Computed values

| Formula | Case | Functional | Remark | Quadrupole coupling C_Q of ¹⁷O [MHz] |
|---|---|---|---|---|
| amorphous InGaZnO4 quenched at 270 K/ps | O atom (bonded to 3 Ga at 1.83 to 1.95 Å), sample 5, generated by quenching, no defect introduced | r2SCAN with semicore states | such values missed their lab check; a learned potential made the glass | 3.62 |
| a-InGaZnO (In:Ga:Zn = 4:2:3) | O atom (bonded to 3 In; 3.11 Å from the defect) at an O vacancy holding one H (charge -1; as H on metal; the missing O was bonded to 1 In, 1 Ga and 1 Zn; nearest metals Zn at 1.8 Å, In at 1.8 Å, In at 2.8 Å, In at 2.9 Å and Ga at 3.1 Å) | HSE06 on r2SCAN geometries | such values missed their lab check; a learned potential made the glass; metals trap two of the electrons, and in HSE06 such forms are almost never as stable as charge +1 | 3.85 |